| Compound | System | Method | Remark | Result |
|---|---|---|---|---|
| amorphous In-Ga-Zn oxide (In:Ga:Zn = 2:3:1) | O atom (bonded to 1 In and 3 Ga; 3.35 Å from the defect) at interstitial H (charge +1; as a hydroxyl; nearest metals Ga at 2.4 Å, In at 2.4 Å, Zn at 2.5 Å, Ga at 2.6 Å and Ga at 2.9 Å) | HSE06 on r2SCAN geometries | such values missed their lab check; a learned potential made the glass | quadrupole coupling C_Q of ¹⁷O 3.55 MHz |
| amorphous indium gallium zinc oxide with an atomic ratio of In:Ga:Zn = 3:1:1 | O atom (bonded to 2 In and 2 Zn; 2.86 Å from the defect) at an O vacancy holding one H (charge -1; as H on metal; the missing O was bonded to 2 In and 1 Zn; nearest metals In at 1.6 Å, In at 2.1 Å, In at 2.2 Å, Zn at 2.6 Å and Zn at 3.1 Å) | LAK on r2SCAN geometries | such values missed their lab check; a learned potential made the glass; it may ionize in a larger cell; metals trap two of the electrons, and in HSE06 such forms are almost never as stable as charge +1 | quadrupole coupling C_Q of ¹⁷O -2.31 MHz |
| amorphous indium gallium zinc oxide with an atomic ratio of In:Ga:Zn = 1:3:6 | O atom (bonded to 1 In, 1 Ga and 1 Zn at 1.83 to 2.12 Å), defect-free, melt-quenched sample 2 | LAK on r2SCAN geometries | such values missed their lab check; a learned potential made the glass | quadrupole coupling C_Q of ¹⁷O 3.74 MHz |
| indium gallium oxide (amorphous, 1 In per 1 Ga) | O atom (bonded to 2 Ga; 3.60 Å from the defect) at an O vacancy holding one H (charge +1; as H on metal; the missing O was bonded to 3 In; nearest metals In at 2.0 Å, In at 2.1 Å, In at 2.5 Å, Ga at 3.2 Å and In at 3.5 Å) | r2SCAN | such values missed their lab check; a learned potential made the glass | quadrupole coupling C_Q of ¹⁷O -5.32 MHz; field-gradient asymmetry η 0.85 |
| amorphous indium gallium zinc oxide with an atomic ratio of In:Ga:Zn = 2:1:2 | O atom (bonded to 2 In and 2 Zn; 2.51 Å from the defect) at interstitial H (charge -1; as H on metal; nearest metals Zn at 1.6 Å, In at 2.0 Å, Zn at 2.8 Å, Zn at 3.5 Å and Zn at 3.6 Å) | r2SCAN | such values missed their lab check; a learned potential made the glass; usually not the lowest form at this charge; the sign means little, as η is near 1 | quadrupole coupling C_Q of ¹⁷O -1.93 MHz; field-gradient asymmetry η 0.96 |
| amorphous indium gallium zinc oxide with an atomic ratio of In:Ga:Zn = 1:3:2 | O atom (bonded to 2 Ga and 1 Zn; 3.53 Å from the defect) at interstitial H (charge +1; as a hydroxyl; nearest metals Ga at 2.4 Å, In at 2.7 Å, In at 2.7 Å, Ga at 3.0 Å and Zn at 3.3 Å) | r2SCAN | such values missed their lab check; a learned potential made the glass | quadrupole coupling C_Q of ¹⁷O 5.79 MHz; field-gradient asymmetry η 0.68 |
| amorphous indium gallium zinc oxide with an atomic ratio of In:Ga:Zn = 1:1:2 | O atom (bonded to 4 Zn at 1.93 to 2.04 Å), defect-free, melt-quenched sample 5 | HSE06 on r2SCAN geometries | such values missed their lab check; a learned potential made the glass | quadrupole coupling C_Q of ¹⁷O 1.61 MHz |
| a-InGaZnO4 (cooling rate 3 K/ps) | O atom (of a hydroxyl; neighbours Ga at 1.87 Å (which has 4 O), Zn at 2.00 Å (4 O); H at 0.989 Å; 0.99 Å from the defect) at interstitial H (charge +1; as a hydroxyl; nearest metals Ga at 2.3 Å, Zn at 2.4 Å, Zn at 2.5 Å, Ga at 2.6 Å and Zn at 3.2 Å) | LAK on r2SCAN geometries | such values missed their lab check; a learned potential made the glass | quadrupole coupling C_Q of ¹⁷O 6.12 MHz; field-gradient asymmetry η 0.62 |
| a-Ga2O3 | O atom (bonded to 4 Ga at 1.93 to 2.30 Å), defect-free, melt-quenched sample 1 | r2SCAN | such values missed their lab check; a learned potential made the glass | quadrupole coupling C_Q of ¹⁷O -4.05 MHz; field-gradient asymmetry η 0.62 |
| a-In2O3 | O atom (bonded to 4 In at 2.10 to 2.23 Å) (the lower in coupling of 2 such), defect-free, melt-quenched sample 2 | r2SCAN | such values missed their lab check; a learned potential made the glass | quadrupole coupling C_Q of ¹⁷O -2.92 MHz; field-gradient asymmetry η 0.62 |
| amorphous In-Ga-Zn oxide (In:Ga:Zn = 2:1:1) | O atom (bonded to 2 In and 1 Ga; 2.50 Å from the defect) at an O vacancy holding one H (charge +1; as H on metal; the missing O was bonded to 1 In and 2 Ga; nearest metals Ga at 1.8 Å, In at 2.0 Å, Ga at 2.7 Å, Zn at 3.2 Å and In at 3.3 Å) | r2SCAN | such values missed their lab check; a learned potential made the glass; the sign means little, as η is near 1 | quadrupole coupling C_Q of ¹⁷O -4.89 MHz; field-gradient asymmetry η 1 |
| amorphous indium gallium zinc oxide with an atomic ratio of In:Ga:Zn = 2:2:1 | O atom (bonded to 1 In, 1 Ga and 1 Zn; 3.36 Å from the defect) at interstitial H (charge +1; as a hydroxyl; nearest metals Ga at 2.3 Å, Ga at 2.5 Å, Ga at 2.6 Å, In at 2.7 Å and In at 3.5 Å) | LAK on r2SCAN geometries | such values missed their lab check; a learned potential made the glass; includes a lasting rearrangement of the glass | quadrupole coupling C_Q of ¹⁷O 5.44 MHz |